Simulation summary

Within DFT-r2SCAN, the (111) surface of Ta2MoFe (Fm-3m) is found to have a surface energy of 3.07 J/m². Within DFT-r2SCAN, triclinic Sr2Br3F13(001) (P-1, No. 2) is found to have a surface energy of 0.21 J/m².